{"formula": "Cd4S3Se", "sg": "C2/m", "case": "-1.5% biaxial strain in the (001) plane", "xc": "r2SCAN meta-GGA", "total energy per atom referenced to zero strain [meV atom⁻¹]": 4.661, "average of the two in-plane principal stresses (tension taken as positive) [GPa]": -2.204}
{"formula": "SnPtS4 (tin platinum sulfide)", "sg": "C2/m, No. 12", "case": "under biaxial strain of +1.5% in the (001) plane", "xc": "PBE+D3(BJ)", "total energy per atom referenced to zero strain [meV atom⁻¹]": 3.001, "average of the two in-plane principal stresses (tension taken as positive) [GPa]": 1.596}
{"formula": "PtS2 (platinum sulfide)", "sg": "P-3m1, No. 164", "case": "under biaxial strain of +1% in the (0001) plane", "xc": "GFN1-xTB (tight binding)", "total energy per atom referenced to zero strain [meV atom⁻¹]": 0.468, "average of the two in-plane principal stresses (tension taken as positive) [GPa]": 0.458}
{"formula": "MgCdZn2S4", "sg": "P3m1", "case": "+3% uniaxial strain along [0001], other dimensions held", "xc": "MACE-MPA-0 (machine-learned potential)", "total energy per atom referenced to zero strain [meV atom⁻¹]": 6.773, "applied uniaxial stress (σ > 0 for tension) [GPa]": 3.168}
{"formula": "AlInGa2O6 (aluminum indium gallium oxide)", "sg": "P-3m1, No. 164", "case": "under biaxial strain of +1% in the (0001) plane", "xc": "GGA-PBEsol", "total energy per atom referenced to zero strain [meV atom⁻¹]": 2.270, "average of the two in-plane principal stresses (tension taken as positive) [GPa]": 3.600}
{"formula": "W6C5 (tungsten carbide)", "sg": "C2/m, No. 12", "case": "+1.5% strain along the [100] axis, no transverse cell relaxation", "xc": "SevenNet-0 (machine-learned potential)", "total energy per atom referenced to zero strain [meV atom⁻¹]": 2.901, "applied uniaxial stress (σ > 0 for tension) [GPa]": 5.536}
{"formula": "cubic BaZrO3", "sg": "Pm-3m", "case": "+1.6% biaxial strain in the (110) plane", "xc": "rigid-ion Morse (force field)", "total energy per atom referenced to zero strain [meV atom⁻¹]": 7.735, "average of the two in-plane principal stresses (tension taken as positive) [GPa]": 5.098}
{"formula": "Mg2GeO4", "sg": "Fd-3m, No. 227", "case": "under biaxial strain of +2% in the (110) plane", "xc": "GGA-PBEsol", "total energy per atom referenced to zero strain [meV atom⁻¹]": 8.069, "average of the two in-plane principal stresses (tension taken as positive) [GPa]": 6.659}
{"formula": "Bi2Te2S", "sg": "R-3m", "case": "+1.2% biaxial strain in the (0001) plane", "xc": "PBEsol+D3(BJ)", "total energy per atom referenced to zero strain [meV atom⁻¹]": 1.944, "average of the two in-plane principal stresses (tension taken as positive) [GPa]": 0.882}
{"formula": "Al5NP4", "sg": "Imm2, No. 44", "case": "-1.6% [010] uniaxial strain", "xc": "PET-OMAD-S (machine-learned potential)", "total energy per atom referenced to zero strain [meV atom⁻¹]": 2.055, "applied uniaxial stress (σ > 0 for tension) [GPa]": -2.313}
{"formula": "ordered Sn0.5Ge0.5O2", "sg": "P21/c, No. 14", "case": "under biaxial strain of -1.5% in the (100) plane", "xc": "rigid-ion Morse (force field)", "total energy per atom referenced to zero strain [meV atom⁻¹]": 7.153, "average of the two in-plane principal stresses (tension taken as positive) [GPa]": -7.370}
{"formula": "Ga2Al2SbAs3", "sg": "Cm, No. 8", "case": "under biaxial strain of +2.25% in the (010) plane", "xc": "GGA-PBE", "total energy per atom referenced to zero strain [meV atom⁻¹]": 9.761, "average of the two in-plane principal stresses (tension taken as positive) [GPa]": 2.747}
{"formula": "InAl2N3 (indium aluminum nitride)", "sg": "Cmc21, No. 36", "case": "+0.75% [001] uniaxial strain", "xc": "PET-OMat-S (machine-learned potential)", "total energy per atom referenced to zero strain [meV atom⁻¹]": 0.485, "applied uniaxial stress (σ > 0 for tension) [GPa]": 1.719}
{"formula": "InOF", "sg": "Fddd, No. 70", "case": "[100]–[010] shear strain: +2.25%", "xc": "GGA-PBEsol", "total energy per atom referenced to zero strain [meV atom⁻¹]": 1.425, "shear stress σs [GPa]": 1.616}
{"formula": "Ti2PtNiSi4 (titanium platinum nickel silicide)", "sg": "Pm, No. 6", "case": "under biaxial strain of +0.8% in the (001) plane", "xc": "MACE-MPA-0 (machine-learned potential)", "total energy per atom referenced to zero strain [meV atom⁻¹]": 0.512, "average of the two in-plane principal stresses (tension taken as positive) [GPa]": 0.701}
{"formula": "InGa3Te2Se2", "sg": "P3m1", "case": "-1.6% biaxial strain in the (0001) plane", "xc": "vdW-DF-cx", "total energy per atom referenced to zero strain [meV atom⁻¹]": 4.357, "average of the two in-plane principal stresses (tension taken as positive) [GPa]": -1.453}